DFT results

At the r²SCAN+rVV10 level, a freestanding (101)-oriented Hf0.5Zr0.5O2 thin film 8 cation layers thick, cut from the ferroelectric orthorhombic Pca2_1 phase (c-axis polarization, Hf and Zr occupying alternate planes, 1×2 lateral cell, adsorbed F⁻ on the positive face and F on O sites on the negative face, each at a coverage of 3 per 74 Å²) (remark: not checked against measurements) shows a normalised mid-film polar displacement δ/δ_bulk along the bulk displacement direction of 147 %, a magnitude of the in-plane relative cation–anion displacement in the middle of the slab of 0.288 Å and a relative cation–anion displacement at the centre of the film (positive for cations shifted towards the positive surface) of 0.312 Å. According to r²SCAN+rVV10, a free-standing (110) film of 8 cation layers cut from polar orthorhombic (Pca21) HfO2 (polar axis c, with 1 × (O replaced by 2 Cl) on each face per 36 Å² cell) (remark: not checked against measurements) has a normalised mid-film polar displacement δ/δ_bulk along the bulk displacement direction of 90 %, a magnitude of the in-plane relative cation–anion displacement in the middle of the slab of 0.259 Å and a magnitude of the out-of-plane cation–anion polar displacement at the film center of 0.000 Å.